DFT results

With r²SCAN+rVV10, we obtain for amorphous Si–Al–O–N (23.3 at.% Si, 15.5 at.% Al, 44.1 at.% O and 17.1 at.% N) (remark: a learned potential made the glass) a density of 2.775 g/cm³, a Young's modulus (Y) of 137 GPa, a mean cationic coordination number ⟨CN⟩ of 4.11, an average bond length d_avg of 1.730 angstrom and a formation energy of -2.44 eV/atom.
Calculations on amorphous GeSiSe (atomic ratio Ge:Si:Se = 30:28:42) with r²SCAN+rVV10 (remark: a learned potential made the glass) yield a density of 4.062 g/cm³, a Young's modulus (Y) of 42.6 GPa, a mean coordination number ⟨r⟩ of 3.17, an average bond length d_avg of 2.396 angstrom and a formation energy of -0.121 eV/atom.
Calculations on amorphous Zn–Ga–W–O (25.5 at.% Zn, 10.9 at.% Ga, 5.4 at.% W and 58.2 at.% O) with r²SCAN+rVV10 (remark: a learned potential made the glass) yield a density of 5.806 g/cm³, a Young's modulus (Y) of 80.8 GPa, a mean cationic coordination number ⟨CN⟩ of 4.43, an average bond length d_avg of 1.935 angstrom and a formation energy of -1.83 eV/atom.
With a learned potential, we obtain for amorphous Al–Si–La–O–N (17.4 at.% Al, 16.2 at.% Si, 6.9 at.% La, 40.4 at.% O and 19 at.% N) a density of 3.635 g/cm³, an atomic number density of 78.26 atoms/nm³ and a mean cationic coordination number of 4.643.
With r²SCAN+rVV10, we obtain for amorphous Al–Hf–Si–O (18.2 at.% Al, 13.1 at.% Hf, 5.1 at.% Si and 63.6 at.% O) (remark: a learned potential made the glass) a density of 5.694 g/cm³, a Young's modulus (Y) of 137 GPa, a mean cationic coordination number ⟨CN⟩ of 5.18, an average bond length d_avg of 1.924 angstrom and a formation energy of -3.36 eV/atom.
Calculations on amorphous Hf–Si–O–N (24.3 at.% Hf, 11.4 at.% Si, 50.2 at.% O and 14.1 at.% N) with r²SCAN+rVV10 (remark: a learned potential made the glass) yield a density of 7.509 g/cm³, a Young's modulus (Y) of 132 GPa, a mean cationic coordination number ⟨CN⟩ of 5.40, an average bond length d_avg of 2.005 angstrom and a formation energy of -2.99 eV/atom.
Calculations on amorphous Fe55B26Nb19 with DFT (r2SCAN) (remark: a learned potential made the glass) yield a density of 7.532 g/cm³, a mean coordination number ⟨r⟩ of 12.0, an average bond length d_avg of 2.525 angstrom and a formation energy of -0.0364 eV/atom.
Calculations on amorphous Si76Sr14Al5B5 oxide with r²SCAN+rVV10 (remark: a learned potential made the glass) yield a density of 2.648 g/cm³, a Young's modulus (Y) of 59.5 GPa, a mean cationic coordination number ⟨CN⟩ of 4.28, an average bond length d_avg of 1.826 angstrom and a formation energy of -3.01 eV/atom.
Calculations on amorphous Si–Ca–O (25.7 at.% Si, 11.5 at.% Ca and 62.8 at.% O) with r²SCAN+rVV10 (remark: a learned potential made the glass) yield a density of 2.523 g/cm³, a Young's modulus (Y) of 67.3 GPa, a mean cationic coordination number ⟨CN⟩ of 4.55, an average bond length d_avg of 1.915 angstrom and a formation energy of -3.10 eV/atom.
Calculations on amorphous Al–Nb–Hf–Ti–O (13.4 at.% Al, 7.9 at.% Nb, 7.2 at.% Hf, 5.8 at.% Ti and 65.8 at.% O) with r²SCAN+rVV10 (remark: a learned potential made the glass) yield a density of 5.311 g/cm³, a Young's modulus (Y) of 138 GPa, a mean cationic coordination number ⟨CN⟩ of 5.56, an average bond length d_avg of 1.958 angstrom and a formation energy of -3.24 eV/atom.
With r²SCAN+rVV10, we obtain for amorphous SiSeS (atomic ratio Si:Se:S = 25:54:21) (remark: a learned potential made the glass) a density of 3.104 g/cm³, a Young's modulus (Y) of 10.6 GPa, a mean coordination number ⟨r⟩ of 2.50, an average bond length d_avg of 2.252 angstrom and a formation energy of -0.352 eV/atom.
Calculations on amorphous Hf–Ta–Al–Sc–O (10.2 at.% Hf, 9.9 at.% Ta, 8.5 at.% Al, 5.4 at.% Sc and 66 at.% O) with r²SCAN+rVV10 (remark: a learned potential made the glass) yield a density of 6.998 g/cm³, a Young's modulus (Y) of 133 GPa, a mean cationic coordination number ⟨CN⟩ of 5.75, an average bond length d_avg of 2.014 angstrom and a formation energy of -3.39 eV/atom.
Calculations on amorphous Ga50Mg30In20 oxide with r²SCAN+rVV10 (remark: a learned potential made the glass) yield a density of 5.096 g/cm³, a Young's modulus (Y) of 115 GPa, a mean cationic coordination number ⟨CN⟩ of 4.83, an average bond length d_avg of 1.997 angstrom and a formation energy of -2.19 eV/atom.
With r²SCAN+rVV10, we obtain for amorphous GeTeS (atomic ratio Ge:Te:S = 47:5:48) (remark: a learned potential made the glass) a density of 3.771 g/cm³, a Young's modulus (Y) of 32.6 GPa, a mean coordination number ⟨r⟩ of 2.92, an average bond length d_avg of 2.379 angstrom and a formation energy of -0.168 eV/atom.
Calculations on amorphous GaGeTeSe (atomic ratio Ga:Ge:Te:Se = 17:10:43:30) with r²SCAN+rVV10 (remark: a learned potential made the glass) yield a density of 5.051 g/cm³, a Young's modulus (Y) of 20.5 GPa, a mean coordination number ⟨r⟩ of 2.76, an average bond length d_avg of 2.565 angstrom and a formation energy of -0.206 eV/atom.
Calculations on amorphous Hf–La–Ti–Y–O (15 at.% Hf, 10.7 at.% La, 6.8 at.% Ti, 3.2 at.% Y and 64.3 at.% O) with r²SCAN+rVV10 (remark: a learned potential made the glass) yield a density of 7.016 g/cm³, a Young's modulus (Y) of 114 GPa, a mean cationic coordination number ⟨CN⟩ of 6.42, an average bond length d_avg of 2.232 angstrom and a formation energy of -3.70 eV/atom.
Calculations on amorphous As39Se42S19 with r²SCAN+rVV10 (remark: a learned potential made the glass) yield a density of 4.029 g/cm³, a Young's modulus (Y) of 15.1 GPa, a mean coordination number ⟨r⟩ of 2.39, an average bond length d_avg of 2.380 angstrom and a formation energy of -0.0429 eV/atom.
With DFT (r2SCAN), we obtain for amorphous NiTaLa (atomic ratio Ni:Ta:La = 67:17:16) (remark: a learned potential made the glass) a density of 9.854 g/cm³, a mean coordination number ⟨r⟩ of 11.4, an average bond length d_avg of 2.749 angstrom and a formation energy of -0.147 eV/atom.
With r²SCAN+rVV10, we obtain for amorphous GeSiSe (atomic ratio Ge:Si:Se = 44:23:33) (remark: a learned potential made the glass) a density of 4.279 g/cm³, a Young's modulus (Y) of 51.0 GPa, a mean coordination number ⟨r⟩ of 3.35, an average bond length d_avg of 2.416 angstrom and a formation energy of -0.0421 eV/atom.
With r²SCAN+rVV10, we obtain for amorphous Al–Si–O–N (40.7 at.% Al, 3.1 at.% Si, 34.3 at.% O and 21.9 at.% N) (remark: a learned potential made the glass) a density of 3.064 g/cm³, a Young's modulus (Y) of 193 GPa, a mean cationic coordination number ⟨CN⟩ of 4.22, an average bond length d_avg of 1.830 angstrom and a formation energy of -2.41 eV/atom.
Calculations on amorphous Si–B–Al–O (18.8 at.% Si, 12.7 at.% B, 4.7 at.% Al and 63.8 at.% O) with r²SCAN+rVV10 (remark: a learned potential made the glass) yield a density of 2.144 g/cm³, a Young's modulus (Y) of 53.1 GPa, a mean cationic coordination number ⟨CN⟩ of 3.66, an average bond length d_avg of 1.565 angstrom and a formation energy of -2.83 eV/atom.
With r²SCAN+rVV10, we obtain for amorphous Hf–Sr–Al–O (26 at.% Hf, 8.8 at.% Sr, 1.8 at.% Al and 63.4 at.% O) (remark: a learned potential made the glass) a density of 7.863 g/cm³, a Young's modulus (Y) of 110 GPa, a mean cationic coordination number ⟨CN⟩ of 6.33, an average bond length d_avg of 2.225 angstrom and a formation energy of -3.62 eV/atom.
With r²SCAN+rVV10, we obtain for amorphous Zr–Al–Hf–Si–O (14.6 at.% Zr, 8 at.% Al, 6.2 at.% Hf, 5.9 at.% Si and 65.3 at.% O) (remark: a learned potential made the glass) a density of 5.312 g/cm³, a Young's modulus (Y) of 133 GPa, a mean cationic coordination number ⟨CN⟩ of 5.66, an average bond length d_avg of 2.009 angstrom and a formation energy of -3.45 eV/atom.
With r²SCAN+rVV10, we obtain for amorphous Hf52Al39Zr9 oxynitride with 41% N (remark: a learned potential made the glass) a density of 7.283 g/cm³, a Young's modulus (Y) of 160 GPa, a mean cationic coordination number ⟨CN⟩ of 5.25, an average bond length d_avg of 2.041 angstrom and a formation energy of -2.66 eV/atom.